Simulation summary

1. decomposition of surface-bound MoCl5 to surface-bound MoCl4 and Cl on Mo(110) with 10.7 coadsorbed NH per nm², slab area 1.12 × 10⁻¹⁴ cm² per cell: r²SCAN+rVV10//rev-vdW-DF2 (remark: the same calculation in rev-vdW-DF2 missed its lab check on clean surfaces' barriers; the barrier may be too high, as the path starts above the reactants' lowest state; the layer rearranges into a higher form than its reference, and a lower one may exist) transition-state energy relative to the gas-phase reactant -2.12 eV
2. reaction HCOOH* → HCO* + OH* on Ru(0001) precovered with 1.9 (Cp) per nm², slab area 1.59 × 10⁻¹⁴ cm² per cell: optB88-vdW//rev-vdW-DF2 (remark: the same calculation in rev-vdW-DF2 missed its lab check on clean surfaces' barriers; any barrier to entering the layer is left out; a reactant or product has no intact minimum) transition-state energy relative to the gas-phase reactant -0.74 eV
3. reaction AlH3(N(CH3)3)* → AlH2(N(CH3)3)* + H* on Ir(111) precovered with 11.6 F per nm², slab area 1.03 × 10⁻¹⁴ cm² per cell: r²SCAN+rVV10//rev-vdW-DF2 (remark: the same calculation in rev-vdW-DF2 missed its lab check on clean surfaces' barriers; the saddle has no imaginary mode on a rigid slab) transition-state energy relative to the gas-phase reactant -7.42 eV
4. Rh(CH2CHCH2)3(ads) → Rh(CH2CHCH2)2(ads) + CH2CHCH2(ads) on H-covered Rh(111), initial H coverage 12.7 atoms nm⁻², slab area 1.57 × 10⁻¹⁴ cm² per cell: rev-vdW-DF2 (remark: this method missed its lab check on clean surfaces' barriers; any barrier to entering the layer is left out; DFT didn't follow the whole path) transition-state energy relative to the gas-phase reactant -0.85 eV